DFT results

## Mn₃Pd₂Pt₃ in Cmmm, no. 65
r²SCAN results
magnetic moment: 0.51 Bohr magnetons per atom

## Ba₂FeS₃ in Pnma, no. 62
r2SCAN+rVV10 results
maximum spin moment within an atomic sphere: 3.19 Bohr magnetons
total energy of the lowest non-AM ordering minus that of the lowest AM ordering: -28 meV per magnetic atom

## NbV6W in Amm2
r²SCAN results
formation energy: 0.01 eV atom⁻¹

## LaNi₂Sn in Pmma, no. 51
r²SCAN results
first-neighbor distance r(Ni–Ni): 2.54 Å
nearest-neighbour bond length d(Ni–Sn): 2.58 Å
nearest-neighbour bond length d(La–Ni): 2.70 Å

## CeTeO5 in C2/c
r2SCAN shifted to the HSE06 gap results
long-wavelength limit of the optical refractive index n∞: 2.06
ε∞: 4.25
refractive index at 589 nm: 2.14
long-wavelength birefringence: 0.211
refractive-index anisotropy at 589 nm: 0.253
Vd: 16

## K₃La₂CeSe₆ in C2/m, no. 12
r2SCAN+rVV10 results
Vzz at the La nucleus: 4.14 ×10²¹ V/m²
lanthanum electric field gradient (EFG) asymmetry parameter: 0.00
magnitude of CQ(La): 20.6 MHz
highest zero-field quadrupole resonance frequency of the La nuclei: 4.42 MHz

## NiPd₂Sn₄ in R3̄m, no. 166
r²SCAN results
remark: metallic, and in good metals electrons carry most of the heat
bulk-to-shear modulus ratio: 2.75
longitudinal elastic wave velocity (vl): 4.23 km/s
transverse speed of sound: 2.09 km/s
Debye-averaged speed of sound: 2.35 km/s
Debye temperature TD: 257 K
theoretical minimum κL: 0.63 W/m-K

## C₈H₁₆Ba₂O₁₄ in P1̄, no. 2
r2SCAN+rVV10 results
second-order elastic constant C11: 35.8 GPa
second-order elastic constant C12: 23.2 GPa
second-order elastic constant C13: 29.2 GPa
second-order elastic constant C22: 62.2 GPa
second-order elastic constant C23: 30.2 GPa
second-order elastic constant C33: 90.6 GPa

## RbInPaCl6 in P-31c
r2SCAN+rVV10 results
E_VBM − E_VBM(opposite spin): 1.66 eV
onset of opposite-spin states above the bottom of the conduction band: 0.30 eV

## ScSe in P63/mmc
r²SCAN results
nearest-neighbour bond length d(Sc–Se): 2.75 Å

## C₆H₁₆Cl₆N₄O₄Re in P1̄, no. 2
r2SCAN+rVV10 results
second-order elastic constant C11: 37.3 GPa
second-order elastic constant C12: 14.9 GPa
second-order elastic constant C13: 13.6 GPa
second-order elastic constant C22: 33.0 GPa
second-order elastic constant C23: 12.6 GPa
second-order elastic constant C33: 23.0 GPa

## LaNi₂SnN in Cmcm, no. 63
r²SCAN results
L*: 73
redness (a*): -1
CIELAB b*: 6
C*: 6